DFT results

At the optB88-vdW//rev-vdW-DF2 level, the surface reaction CH3CH2I_ads → CH2CH2I_ads + H_ads on Mo(110) with 8.9 × 10¹⁴ cm⁻² of preadsorbed Cl (supercell area of 1.12 nm²) (remark: not checked against measurements; the layer rearranges into a higher form than its reference, and a lower one may exist) shows a reaction energy (each species adsorbed separately) of 1.39 eV.
According to r2SCAN+rVV10//rev-vdW-DF2, the elementary step CH2CO(ads) → CH2(ads) + CO(ads) on MnP-structured RhSi(011) (cell axes b < a < c) terminated by Si, at Si precoverage of 15.2 nm⁻² (supercell area of 1.58 nm²) (remark: not checked against measurements; an adsorbed state may be short-lived; the surface itself rearranges) has a reaction energy (each species adsorbed separately) of 0.24 eV.
According to B3LYP-D4/C-PCM, H2O + Si(OH)3-OSi(OH)3 (SiO2 cluster model) in water, fourth transition state of Si-O bond cleavage (6 further explicit waters, in pure water, associative path; at this point: Si-O breaks) has a Si-O distance (bond to the leaving group) of 2.297 Å and a magnitude of the imaginary frequency of 125 cm-1.
According to DD-PBE0 + transition-state theory with r2SCAN prefactors, hydrogen interstitial in low-density a-InGaZnO4 with a density of 5.24 g cm⁻³ (model 5 (168 atoms/cell)) (remark: a learned potential made the glass; the activation energy is too high, to judge by measurements) has a log10 of the defect's diffusivity in cm²/s (charge +1, at 100 °C) of -15.8, a log10 of the defect's diffusivity in cm²/s (charge +1, at 200 °C) of -12.8, a log10 of the defect's diffusivity in cm²/s (charge +1, at 300 °C) of -10.9 and a log10 of the defect's diffusivity in cm²/s (charge +1, at 400 °C) of -9.5.
According to r2SCAN, a Ga atom (bonded to 4 O; 3.29 Å from the defect) at interstitial H (charge +1; as a hydroxyl; nearest metals Ga at 2.4 Å, Ga at 2.5 Å, Ga at 2.6 Å, Ga at 2.8 Å and Ga at 3.1 Å) in amorphous oxide of In and Ga in the atomic ratio 1:5 (remark: such values missed their lab check; a learned potential made the glass; includes a lasting rearrangement of the glass) has a quadrupole coupling C_Q of ⁷¹Ga of -28.4 MHz and a field-gradient asymmetry η of 0.75.
At the HSE06 on r2SCAN geometries level, an In atom (bonded to 6 O; to 5 O without the defect; 2.62 Å from the defect) at two interstitial H from a split H2 (charge 0; as one H on metal and a hydroxyl; the metals nearest to either H are In at 1.8 Å, In at 2.6 Å, In at 2.6 Å, In at 2.6 Å and In at 2.7 Å) in amorphous indium gallium zinc oxide with an atomic ratio of In:Ga:Zn = 4:1:1 (remark: such values missed their lab check, which had only other elements; a learned potential made the glass) shows a quadrupole coupling C_Q of ¹¹⁵In of -168 MHz.
At the PBEsol at r2SCAN's lattice level, the C_B–O_N complex in BN [F-43m, #216] (charge state -1, Cs symmetry) shows a mean distance from C to 2 N neighbours (for the defect's C) of 1.438 Å and a mean distance from O to 2 B neighbours (for the defect's O) of 1.460 Å.
According to r2SCAN, an In atom (bonded to 6 O; 3.98 Å from the defect) at an O vacancy holding two H (charge +2; as one H on metal and a hydroxyl; the missing O was bonded to 3 Ga; nearest metals Ga at 1.9 Å, Ga at 2.0 Å, Ga at 2.4 Å, In at 3.3 Å and Ga at 3.3 Å) in amorphous oxide of In and Ga in the atomic ratio 1:1 (remark: such values missed their lab check, which had only other elements; a learned potential made the glass) has a quadrupole coupling C_Q of ¹¹⁵In of 115 MHz and a field-gradient asymmetry η of 0.21.
At the RPBE-D3//r2SCAN+rVV10 level, MoO2Cl2 on the InP(100) 2×2 reconstruction, P-dimer terminated, one H per dimer (undissociated, 0.72 molecules/nm²) (remark: not checked against measurements) shows an adsorption energy (negative if bound) of -1.08 eV.
According to PBEsol ΔSCF on r2SCAN+rVV10 geometries, an I atom (in I3Ti; bonded to Ti, and to Ir of the surface; one of 2 alike) of reacted TiI4 (split into I3Ti (on Ir and O) and I (on Ir)) on Ir(111), with a quarter layer of O in fcc hollows (2×2) (coverage 0.98 per nm²) (remark: its lab check passed, but had no case like this; other products may be lower) has a core-level I 3d5/2 binding energy (from the Fermi level, calibrated to one measured line) of 619.04 eV.
At the RPBE//rev-vdW-DF2 level, the reaction Co(Me-amd)2* → Co(CH3NC(CH2)NCH3)(Me-amd)* + H* on Si-terminated CoSi2(111) precovered with 16.1 Si per nm² (1.49 nm² cell, Me-amd: N,N'-dimethylacetamidinate) shows an activation barrier from the adsorbed reactant of 1.58 eV and an energy of the transition state relative to the gas-phase reactant of 0.02 eV.
According to r2SCAN+rVV10, one Ar atom in a-GeO2 (at one cell's bottleneck, in a ring of 7 Ge and 7 O atoms, centred 2.11 Å from the nearest atom of the undisturbed glass, closest contact Ar to O 2.73 Å) (remark: not checked against measurements; a learned potential made the glass) has a barrier to permeation (highest point of the easiest path through the glass, relative to the free gas) of 0.74 eV, a barrier to diffusion (highest point of the easiest path through the glass, relative to the lowest site) of 0.97 eV and a zero-point correction to the barrier to permeation of 0.02 eV.
At the r2SCAN level, one additional C atom incorporated in an amorphous Ti35Si22N43 matrix (in one cell, at the highest saddle of the easiest endless path, with nearby atoms Si 1.77, Ti 1.94, Ti 1.98 Å away) (remark: a learned potential made the glass) shows an imaginary vibrational frequency of C in the fixed host (lowest of three modes) of 94 cm⁻¹, a vibrational frequency of C in the fixed host (middle of three modes) of 523 cm⁻¹ and a vibrational frequency of C in the fixed host (highest of three modes) of 905 cm⁻¹.
According to harmonic transition-state theory on rev-vdW-DF2, adsorbed SiH2Cl2 → adsorbed SiHCl2 + adsorbed H on Ni/Si-terminated NiSi(111) bearing 1.9 Me-amd ligands per nm² (1.54 nm² cell, Me-amd: N,N'-dimethylacetamidinate) (remark: this method missed its lab check on clean surfaces' barriers; an adsorbed state may be short-lived; the barrier may be too high, as the path starts above the reactants' lowest state; the layer rearranges into a higher form than its reference, and a lower one may exist; the search may have missed a lower arrangement of the layer; the saddle is mainly another motion than the bond's breaking) has a log10 of the forward rate constant in s⁻¹ (200 °C) of 7.5, a log10 of the forward rate constant in s⁻¹ (300 °C) of 8.2 and a log10 of the forward rate constant in s⁻¹ (400 °C) of 8.8.
At the r2SCAN with a full core hole level, a hydroxyl's O at interstitial H (charge +1) in amorphous oxide of In and Zn in the atomic ratio 1:2 (remark: such values missed their lab check; a learned potential made the glass; some sites aren't minima in HSE06; some sites include a lasting rearrangement of the glass) shows an onset of the O K-edge absorption (where the cross-section reaches 0.25 Mb, with 1 eV broadening, calibrated to ZnO's measured peak, mean over the 9 sites where it's bonded to 1 In and 2 Zn) of 533.37 eV, an onset of the O K-edge absorption (where the cross-section reaches 0.25 Mb, with 1 eV broadening, calibrated to ZnO's measured peak, mean over the 6 sites where it's bonded to 3 Zn) of 533.61 eV, a centroid of the O K-edge absorption (over 528 to 548 eV, with 1 eV broadening, calibrated to ZnO's measured peak, mean over 27 sites) of 539.46 eV, a centroid of the O K-edge absorption (over 528 to 548 eV, with 1 eV broadening, calibrated to ZnO's measured peak, lowest of 27 sites) of 539.08 eV, a centroid of the O K-edge absorption (over 528 to 548 eV, with 1 eV broadening, calibrated to ZnO's measured peak, highest of 27 sites) of 539.97 eV and a scatter (1σ) of the centroid of the O K-edge absorption (over 27 sites) of 0.26 eV.
According to PBEsol, the band of the Si-O stretch of OH bonded to Mo and Si (one mode per cell) at the reacting site after the step O-MoOCl3* + H → O-MoOCl2* + HCl (earlier: MoOCl4 binds at O-H and loses Cl as HCl) on (101) surface of α-cristobalite SiO2 with 4.9 Q³ silanols/nm² (1.6 nm² surface cell) (remark: the product may have lower forms) has a mean length of the stretching bonds of 1.678 Å.
At the r2SCAN level, the As_N–Be_i complex in GaN (charge state +2) (remark: such values missed their lab check, which had only other elements) shows an initial-state Ga 2p binding-energy shift from the perfect crystal (mean over 2 atoms 1.9 Å from the defect's centre) of 1.16 eV, an initial-state Ga 2p binding-energy shift from the perfect crystal (one atom 2.5 Å from the defect's centre) of 1.49 eV, an initial-state Ga 2p binding-energy shift from the perfect crystal (one atom 2.9 Å from the defect's centre) of 1.03 eV, an initial-state Ga 2p binding-energy shift from the perfect crystal (one atom 3.1 Å from the defect's centre) of 0.80 eV, an initial-state Ga 2p binding-energy shift from the perfect crystal (one atom 3.5 Å from the defect's centre, the lower in value of 2 sorts there) of 0.70 eV and an initial-state Ga 2p binding-energy shift from the perfect crystal (mean over 2 atoms 3.5 Å from the defect's centre, the higher in value of 2 sorts there) of 1.23 eV.
At the ωB97M-V/C-PCM//B3LYP-D4 level, the splitting of Si(OSiH3)(OH)F-OSiH3 (model cluster for SiO2) at its Si–O bond by aqueous HF with two etchant molecules taking part (3 additional explicit water molecules, 1 M preassociated etchant, associative pathway) (remark: this method missed its lab check) shows a Gibbs energy of the reactant complex relative to the separated reactants (25 °C) of 28.7 kJ/mol, a Gibbs energy of the first transition state relative to the separated reactants (Si-F forms, 25 °C) of 61.4 kJ/mol, a Gibbs energy of the first intermediate relative to the separated reactants (adduct, 25 °C) of 41.8 kJ/mol, a Gibbs energy of the second transition state relative to the separated reactants (3 H transfers, 25 °C) of 47.9 kJ/mol, a Gibbs energy of the second intermediate relative to the separated reactants (adduct, 25 °C) of 38.8 kJ/mol and a Gibbs energy of the third transition state relative to the separated reactants (Si-O breaks, 25 °C) of 43.5 kJ/mol.
At the r2SCAN+rVV10//rev-vdW-DF2 level, AlH(CH3)2(a) → Al(CH3)2(a) + H(a) on Al-terminated Al3Ti(110) predosed to a coverage of 15.0 F atoms/nm² (supercell area of 1.4 nm²) (remark: the same calculation in rev-vdW-DF2 missed its lab check on clean surfaces' barriers; the layer has a lower arrangement that the search missed; the saddle has no imaginary mode on a rigid slab; the surface itself rearranges; may include a further rebuilding of the surface; any barrier to entering the layer is left out) shows an energy of the transition state relative to the gas-phase reactant of -0.83 eV.
At the HISS level, an N vacancy with added H near the interface of Si3N4 on the polar faces of Al0.25Ga0.75N (1.4 Å into amorphous Si3N4 from interface 2 (N face, (000-1), of Al0.25Ga0.75N)) (remark: one site in one model; a metastable level in HSE06; the same calculation in HSE06 missed its lab check) shows a transition level above valence band of Al0.25Ga0.75N (+1/0) of 0.96 eV.
According to LDA on r2SCAN+rVV10 geometries, an unsupported 6-cation-layer HfO2 (-111) slab cleaved from the monoclinic P21/c phase (2 H2O adsorbed on each face and 2 Y for Hf with 1 V_O, all per 44 Å² cell, dopants in the first cation plane at a face) (remark: not checked against measurements; includes a lasting rearrangement of the host; sensitive to the arrangement of H) has a change on doping in the vacuum-level step (face near the dopants minus far face) of -0.36 eV.
At the r2SCAN level, C_O point defect close to the interface of amorphous SiO2 on amorphous InGaZnO4 (depth in a-InGaZnO4 = 1.7 Å, relative to interface 1) (remark: one site in one model; one charge is only metastable; the glass itself may hold the carrier; includes a wider rearrangement of the stack; an unsure charge correction; the same calculation in HSE06 missed its lab check) shows a transition level above valence band of amorphous InGaZnO4 (+4/+2) of 1.94 eV.
According to ωB97M-V//ωB97X-D3(BJ), the protonolysis channel of the gas-phase Co(CH2CHCH2)(CO)3 + (CH3)3CNH2 reaction leading to Co((CH3)3CNH)(CO)3 + CH3CHCH2 (remark: this method missed its lab check on activation energies) has an activation enthalpy at 298 K (from separated reactants, singlet path) of 117.4 kJ/mol.
According to r2SCAN, vacancy-mediated migration of La in Mo2C [Pbcn, #60] (on the Mo site, paired with a V_Mo, axes a < c < b) (remark: not checked against measurements) has a solute-vacancy binding energy (positive if they attract) of 3.05 eV.
At the ωB97M-V/SMD//B3LYP-D4 level, aqueous cleavage of the Hf-O bond in Hf(OH)3-OZr(OH)3 (cluster model of doped or mixed HfO2) by HF with H3O⁺ (with 3 extra waters treated explicitly, 1 mol L⁻¹ preassembled etchant, metal first coordinates the incoming group) (remark: this method missed its lab check; includes the metal's uptake of water; the metal may hold too few waters; forms with a further bridge, which can be much lower, were left out) shows an electronic energy of the reactant complex relative to the separated reactants of -232.7 kJ/mol and an electronic energy of the second transition state relative to the separated reactants (2 H transfers) of -223.5 kJ/mol.
According to HSE06 on r2SCAN geometries, an O atom (bonded to 1 In and 2 Ga; 3.08 Å from the defect) at an O vacancy (charge +2; the missing O was bonded to 1 In, 1 Ga and 1 Zn; nearest metals In at 2.1 Å, Zn at 2.3 Å, Ga at 2.6 Å, Ga at 3.7 Å and Ga at 3.9 Å) in amorphous indium gallium zinc oxide with an atomic ratio of In:Ga:Zn = 1:2:1 (remark: such values missed their lab check; a learned potential made the glass) has a quadrupole coupling C_Q of ¹⁷O of 5.19 MHz.
According to DD-PBE0 on HSE06 geometries, the Ag_Zn–N_O complex in ZnO (S = 1/2 center, net charge -1, symmetry ~C3v) has a net spin on all the Ag atoms of 0.24 electrons, a net spin on all the N atoms of 0.57 electrons, a net spin on all the O atoms of 0.14 electrons and a net spin on all the Zn atoms of 0.04 electrons.
At the RPBE on r2SCAN geometries level, the recoil ejection of As from the surface of bare InAs(110) (kick along the outward normal to the As atom, which has 3 As-In bonds to the surface and is outermost, 1.57 nm² cell at 0 K) (remark: not checked against measurements) shows a frozen-atom removal energy (to take neutral As far away with every atom frozen) of 4.34 eV.
At the RPBE//r2SCAN+rVV10 level, the reaction Al(CH3)3(g) + NH2* → NH(Al(CH3)2)* + CH4(g) (exchange with a surface group; the two bonds swap partners) at a surface Al atom on otherwise unpassivated AlN(10-10) surface (with an H-terminated N neighbour, 1.23 nm² supercell) (remark: not checked against measurements) shows an adsorption energy before reaction (negative if bound) of -1.15 eV, a reaction energy (from the separated reactants to the separated products) of -1.75 eV, a reaction energy (from the separated reactants to the adsorbed products, before desorption) of -1.61 eV and a desorption energy of the gaseous product of -0.14 eV.
At the ωB97M-V/C-PCM//B3LYP-D4 level, the oxidation of the Al–P bond in the AlP cluster model Al(OH)2(H2O)-PH2 by H2O2 in aqueous solution (multistep oxidation in 1 M etchant with 3 extra explicit solvent waters) (remark: this method missed its lab check; the change with temperature is unreliable; B3LYP-D4 and ωB97M-V disagree, so the saddle may be misplaced; probably too high, as this functional overestimates saddles with a long O-O bond; the metal has fewer neighbors than in many solids, so may react far more easily than its film; the metal may hold too few waters; ωB97M-V's barriers on metals are below measured ones) shows a log10 of the Eyring rate per bond in s⁻¹ (80 °C, 1 mol/L of etchant) of 1.7.
At the HSE06 on r2SCAN geometries level, a Zn atom (bonded to 4 O; 2.99 Å from the defect) at an O vacancy holding one H (charge +1; as H on metal; the missing O was bonded to 3 In and 1 Ga; nearest metals Ga at 1.9 Å, In at 2.2 Å, In at 2.3 Å, In at 2.7 Å and Zn at 3.0 Å) in amorphous indium gallium zinc oxide with an atomic ratio of In:Ga:Zn = 3:1:2 (remark: such values missed their lab check; a learned potential made the glass) shows a quadrupole coupling C_Q of ⁶⁷Zn of 30.7 MHz.
At the r2SCAN level, wz-ZnO:Na,Sc with 8.33% Na and 8.33% Sc as percentages of all cation sites (σ = 0, monodomain, single SQS configuration, Zn40Na4Sc4O48) (remark: the same calculation in r2SCAN+rVV10 missed its lab check) shows a piezoelectric constant d33 of 18.3 pm/V, a piezoelectric constant d31 of -8.0 pm/V, a piezoelectric constant d15 of -11.7 pm/V and a piezoelectric constant d33,f of a clamped film (along c) of 8.46 pm/V.